Computed values

Within SevenNet-l3i5 (machine-learned potential), Ti3Zn3N [Fd-3m, No. 227] is found to have a heat of formation of -0.76 eV per atom. Within AM05, cadmium substituting for zinc in BaCaZnS3 [Cmcm, No. 63] (1 in 6) (remark: doubtful: it includes the strain energy of another functional's geometry) is found to have a substitutional energy of 0.38 eV. A sheet of TeSe2 [C2, No. 5] (1 layer) was studied in HSE06+D3, where its energy of cleavage equals 0.22 J/m². Copper substituting for mercury (site 2 of 2) in MgHg2ZnS4 [P3m1, No. 156] (1 in 8) was studied in r2SCAN (remark: doubtful: the moment doesn't fit the electron count, so bands are partly filled on this k-mesh), where its net μ_spin per cell equals 0.561 μ_B and its largest on-site spin moment equals 0.210 μ_B. Within TM, tungsten substituting for indium in InN (indium nitride) [F-43m, No. 216] (1 in 27) (remark: doubtful) is found to have a net μ_spin per cell of 0.056 μ_B and a largest on-site spin moment of 0.021 μ_B. Within HSE06, a Ga4BP4Sb(11-20) slab [R3m, No. 160] (7.6 Å film) is found to have an electron affinity of 4.12 eV. Mo substituting for V in NaAgV2O4F4 [P2/c] (1 in 8) was studied in HSE06, where its cell parameter a equals 10.44 angstrom, its b equals 5.991 angstrom, its c-axis length equals 4.995 angstrom, its mean distance between the dopant and its 5 nearest neighbours equals 1.847 angstrom and its per-atom volume change ΔV/V_0 equals 1.423 %. Ta6Nb [R-3] was studied in SCAN+rVV10, where its electronic density of states near the Fermi level (within about 0.2 eV) equals 1.357 states/eV per atom.